Calculated properties

compound & symmetry & method & atomic volume [Å³ per atom] \\
\hline
In2 Pt4 Sc1 Y1 & No. 187 & r²SCAN & 19 \\
La3AlTiSe7 & P63 & r2SCAN+rVV10 & 26 \\
Fe5 Sb4 & No. 44 & r²SCAN & 17 \\
Ag1 Mg8 Rh2 & No. 65 & r²SCAN & 19 \\